Calculated properties

Q: What does HSE06 give for Mg2MnCl6 (C2/m) (spins alternating (001) planes)?
A: The computed energy gap is 4.9 eV.

Q: What does HSE06 give for NaLiSc2S4 (#156) (-1.5% biaxial strain in the (0001) plane)?
A: The lattice constant a is 3.653 Å, the c lattice constant is 26.02 Å, the density is 2.740 g cm⁻³, the average nearest-neighbor distance is 2.613 Å, the smallest first-neighbour distance of lithium is 2.626 Å and the longest Li–neighbour distance in the first coordination sphere is 2.754 Å.

Q: What does SCAN give for VMo2S4 (#12)?
A: The electronic density of states near the Fermi level (within about 0.2 eV) is 0.324 states/eV per atom, the spin polarization near the Fermi level is 23.72 % and the largest on-site spin moment is 2.268 μB.

Task: estimate the MACE-MPA-0 (machine-learned potential) result for MnIrZn4 (#71) (remark: not the ground state).
Answer: compression modulus 142 GPa